First-principles data

Within r2SCAN ΔSCF on r2SCAN+rVV10 geometries, a surface Rh atom (bonded to 9 Rh, and to Cl of the adsorbate; level with the adsorbate-free surface's top heavy atom; one of 6 alike) beside reacted MoOCl4 (split into Cl2MoO (on Rh) and 2 × Cl (on Rh)) on uncovered (111) face of rhodium (surface coverage 1.01 nm⁻²) (remark: its lab check passed, but had no case like this; other products may be lower) is found to have a Rh 3d5/2 core-level binding energy relative to E_F (calibrated against one experimental peak) of 306.92 eV, a Rh 3d5/2 CLS relative to the substrate component of -0.30 eV, a Rh 3d5/2 initial-state shift vs. the substrate line of -0.37 eV and a Rh 3d5/2 XPS shift due to final-state effects, measured from the substrate's own peak of 0.07 eV.